Computed values

[Hf(C6H4O2)(H2O)6]²⁺ complex in water, dodecahedral, singlet, ligand bound by 2 phenolic O; ligand, in any protonation state: catecholate
functional: ωB97M-V/SMD//B3LYP-D4 with no outer waters
IAO charge on Hf: 1.78 e
IAO charge on the catecholate ligand: -1.08 e
average net charge per water ligand from IAO population analysis: 0.22 e
most positive H atomic charge (IAO): 0.448 e